r2SCAN meta-GGA predicts that BrF3 in Cmc21 (ε_[001] = +3%, uniaxial) has a me* of 1.66 m_0.